DFT results

Q: What does PBEsol ΔSCF on HSE06 geometries give for a Zr atom (bonded to 6 O at 1.95 to 2.46 Å and 1 H at 1.98 Å; bonded to the added H; 1.4 Å into the amorphous ZrO2 from the interface) at interstitial H (charge -1; 3.1 Å into the amorphous ZrO2 from the interface) in a stack of amorphous ZrO₂/amorphous SiO₂ heterostructure (remark: atoms' shifts narrowly missed their lab check; one small model of the interface)?
A: The Zr 3d core-level shift with respect to the mean binding energy in the interior of a-ZrO₂ without the defect is -0.29 eV, the initial-state (IS) core-level shift ΔE_IS of Zr 3d, with the mean binding energy inside the defect-free amorphous ZrO₂ taken as zero is -0.31 eV and the ΔBE(Zr 3d), final-state component, w.r.t. avg. BE inside defect-free a-ZrO₂ is 0.02 eV.

Q: What does PBEsol ΔSCF on HSE06 geometries give for a Zr atom (bonded to 6 O at 2.06 to 2.21 Å and 1 F at 2.07 Å; bonded to the added F; 1.6 Å into the orthorhombic Hf0.5Zr0.5O2 from the interface) at an O vacancy with added F (charge +1; 0.7 Å into the orthorhombic Hf0.5Zr0.5O2 from the interface) in a stack of interface model of orthorhombic Hf₀.₅Zr₀.₅O₂(100) on a-SiO₂ (remark: atoms' shifts narrowly missed their lab check; one small model of the interface; the alloy is an ordered stand-in)?
A: The Zr 3d core-level shift relative to the same atom in the defect-free structure is 0.73 eV, the Zr 3d initial-state shift referenced to the same atom without the defect is 0.72 eV and the ΔE_B^final(Zr 3d), screening term only, vs. the same atom without the defect is 0.01 eV.

Q: What does PBEsol ΔSCF on r²SCAN geometries give for Zr on Ga's site next to a vacancy of Ga in β-Ga2O3 (space group C2/m) (charge -2, on the Ga site with 4 O at 1.84 to 1.87 Å, atom: Zr with 6 O at 2.05 to 2.09 Å, part of the defect) (remark: such values missed their lab check, which had only other elements)?
A: The Zr 3d BE shift referenced to the zirconium-on-gallium defect with charge +1 is -1.67 eV.

Task: estimate the HSE06 ΔSCF on r²SCAN geometries result for the complex formed by a Zr-for-Hf substitution and a W-for-Hf substitution (Zr_Hf–W_Hf) in monoclinic hafnium oxide (space group P2₁/c) (charge +2, atom: Zr with 7 O at 2.04 to 2.28 Å, part of the defect) (remark: such values missed their lab check, which had only other elements).
Answer: Zr 3d BE shift referenced to the zirconium-on-hafnium defect with charge 0 0.50 eV